DFT results

* (100) intermetallic CoPd surface (space group No. 123): DFT (r2SCAN) workfunction 4.6 eV
* (321) W5Si3-type V5Si3 surface: DFT-PBEsol workfunction 4.3 eV
* (11-20) intermetallic Sc4Pd3In surface (space group No. 166): DFT (r2SCAN) workfunction 3.7 eV
* (20-21) intermetallic Pd2HfGa surface (space group No. 194): DFT (r2SCAN) workfunction 4.2 eV